Calculated properties

compound & symmetry & case & functional & work function φ [eV] \\
\hline
HfZrIr & No. 62 & (001) face & DFT-r2SCAN & 3.39 \\
Ag3BiTe4 & No. 12 & (111) face & r2SCAN+rVV10 & 4.59 \\
Er2Al & No. 62 & (210) face & DFT-r2SCAN & 3.61 \\
Nb3Al (triniobium aluminide) & No. 194 & (10-10) face & DFT-r2SCAN & 4.78 \\
Y3IrO & No. 63 & (001) face & DFT-r2SCAN & 2.85 \\
CaGaP & No. 62 & (101) face & DFT-r2SCAN & 3.02 \\
Zr2Be2Pb & No. 127 & (301) face & DFT-r2SCAN & 3.78 \\
InSnTe2 & No. 166 & (10-17) face & r2SCAN+rVV10 & 4.40 \\
TaBe & No. 63 & (111) face & DFT-r2SCAN & 4.77 \\
ordered Mg1.5Cd0.5Au3 & No. 11 & (10-2) face & DFT-r2SCAN & 4.55 \\
Ta2MoIr & No. 225 & (211) face & DFT-r2SCAN & 4.10 \\
PdGeSb & No. 14 & (100) face & RPBE & 4.57 \\
Hf4O & No. 64 & (021) face & r2SCAN+rVV10 & 3.43 \\
trigonal strontium digermanide & - & (01-11) face & DFT-r2SCAN & 3.72 \\
FeRh6In3 & No. 11 & (10-1) face & DFT-r2SCAN & 4.48 \\
Mg2RhCu3 & No. 166 & (11-26) face & DFT-r2SCAN & 4.02 \\
MoNiP2 & No. 194 & (10-14) face, spin-unpolarized & DFT-r2SCAN & 4.97 \\
Y2Zn5Si & No. 11 & (001) face & r2SCAN+rVV10 & 3.89 \\
LaNi2In2 & No. 139 & (112) face, spin-unpolarized & r2SCAN+rVV10 & 3.91 \\
Hf6Pd7Al16 & No. 225 & (100) face & DFT-r2SCAN & 4.40 \\
Fe2Co5Ge & No. 55 & (120) face & DFT-r2SCAN & 4.28 \\
Li4CuAgGe2 & No. 166 & (0001) face & r2SCAN+rVV10 & 2.65 \\
Nb5Ge3C & No. 193 & (11-20) face & DFT-r2SCAN & 4.50 \\
LiHg3 & No. 194 & (30-31) face & DFT-r2SCAN & 3.97 \\
Fe5Al4Si & No. 12 & (113) face & DFT-r2SCAN & 4.64 \\
Pd7InGe2 & I4/mmm & (112) surface & DFT-r2SCAN & 4.58 \\
NbTe3 & P21/m & (001) surface & r2SCAN+rVV10 & 4.46 \\
Hf4ZnN2 & No. 63 & (130) face & DFT-r2SCAN & 3.73 \\
NaBC & No. 194 & (0001) face & r2SCAN+rVV10 & 3.05 \\
Pr2Al2Ge & No. 71 & (121) face & DFT-r2SCAN & 3.32 \\
SrAcRh & No. 62 & (201) face & DFT-r2SCAN & 2.45 \\
CrMoO4 & Cmmm & (010) surface & DFT-r2SCAN & 5.15 \\